First-principles data

AgK3O2Rb2Te (Pmm2) (+1% (100) biaxial strain) was studied in r²SCAN, where its elastic strain energy equals 1.021 meV/atom and its average in-plane normal stress (+ tensile, − compressive) equals 0.505 GPa.
FeS (P4/nmm) was studied in vdW-DF-cx, where its calculated bandgap equals 0.00 eV. When FeS (phase not stated) is measured, the band gap is 0.1 eV.